{"formula": "Heusler Co2ZrSn", "sg": "Fm-3m", "xc": "r²SCAN", "plasma energy [eV]": 3.18, "√⟨v_F²⟩ [×10⁵ m/s]": 5.69, "ρ·λ [×10⁻¹⁶ Ω m²]": 28.2, "spin polarization of the current [%]": 100}
{"formula": "Yb2ZnS4", "sg": "Pnma, #62", "xc": "r²SCAN", "closest Zn–S contact distance [Å]": 2.27, "closest Yb–S contact distance [Å]": 2.69}
{"formula": "Ba2MgIr4Si4", "sg": "Cmcm, #63", "xc": "r²SCAN", "plasma energy [eV]": 2.19, "√⟨v_F²⟩ [×10⁵ m/s]": 2.87, "ρ·λ [×10⁻¹⁶ Ω m²]": 32.5, "minimum plasma frequency [eV]": 1.00, "max. plasma freq. [eV]": 2.62, "ρλ along the most favorable axis [×10⁻¹⁶ Ω m²]": 23.6}
{"formula": "Hf4SnC2P", "sg": "P-6m2, #187", "xc": "r²SCAN", "band center ε_2p − EF of occupied C states [eV]": -3.53, "P 3p electron count per atom (filled states)": 3.8, "band center ε_3p − EF of occupied P states [eV]": -3.22}